DFT results

Q: What does r2SCAN+rVV10 give for MnNi₂S₆ (#12)?
A: The K0 is 42 GPa.

Q: What does r2SCAN meta-GGA give for Al₁₂GaMg₁₆ (#217)?
A: The interband contribution to ε2 at 0.5 eV is 161, the interband contribution to ε2 at 0.75 eV is 97, the interband contribution to ε2 at 1 eV is 104, the interband contribution to ε2 at 1.25 eV is 87, the interband contribution to ε2 at 1.5 eV is 57 and the interband contribution to ε2 at 2 eV is 25.

Task: estimate the r2SCAN meta-GGA result for InMg₂SbO₆ (#146).
Answer: single-crystal elastic constant C15 -4.7 GPa

Task: estimate the HSE06 hybrid DFT result for ZnBa₂SbTe₅ (#36).
Answer: calculated band gap 0.00 eV

Task: estimate the r2SCAN meta-GGA result for Zn₈Ir₄Sc (#139).
Answer: Sc 3d projected DOS at the Fermi level (states/eV per Sc atom) 0.96, Ir 5d projected DOS at the Fermi level (states/eV per Ir atom) 0.45 and Zn 3d projected DOS at the Fermi level (states/eV per Zn atom) 0.015

Q: What does r2SCAN meta-GGA give for Au₃Mg₉Ca (#12)?
A: The electron occupation of the 5d subshell per gold atom is 9.8 and the centroid of the occupied Au 5d PDOS (EF = 0) is -5.15 eV.

Q: What does r2SCAN meta-GGA give for RaHg5 (P6/mmm)?
A: The real permittivity ε′ at 633 nm is -0.86 and the Im(ε) at 633 nm is 13.

Q: What does r2SCAN meta-GGA give for Ga₅RhSc₂ (#139)?
A: The formation energy is -0.60 eV/atom.